DD-PBE0 on HSE06 geometries run on hexagonal lanthana (P3̄m1), Zn_La defect, charge -2, spin 1/2, about Cs symmetry, nucleus: La with 7 O at 2.34 to 2.76 Å, 6.16 Å from the atom with the most spin (remark: this charge is never the stable one) finished: atomic spin population (Voronoi partitioning) = 0.003 electrons
DFT (r2SCAN) run on non-crystalline Ga-Zn oxide of metal composition Ga:Zn = 1:2, O atom (bonded to 1 Ga and 3 Zn; 3.23 Å from the defect) at an O vacancy (charge 0; the missing O was bonded to 2 Ga and 1 Zn; nearest metals Zn at 1.5 Å, Ga at 1.9 Å, Ga at 2.4 Å, Zn at 3.2 Å and Zn at 3.4 Å) (remark: not checked against measurements; a learned potential made the glass; with the core hole its sign may differ) finished: O 1s XPS binding energy shift (initial-state approximation) referenced to the mean of all O sites in the defect-free film = 0.51 eV, O 1s binding energy shift in the initial-state approximation, relative to the same atom without the defect = -0.15 eV